CuAlZrS4 (P4122) was studied in DFT-r2SCAN, where its net magnetization equals 0.0 Bohr magnetons per atom.

Hf3O5F2 (P-1) was studied in DFT-r2SCAN, where its net magnetization equals 0.0 Bohr magnetons per atom.

Ca4Sb3 (I-43d) was studied in DFT-r2SCAN, where its net magnetization equals 0.0 Bohr magnetons per atom.

Within DFT-r2SCAN, Ni6AuGe (P4/mmm) is found to have a net magnetization of 0.3 Bohr magnetons per atom.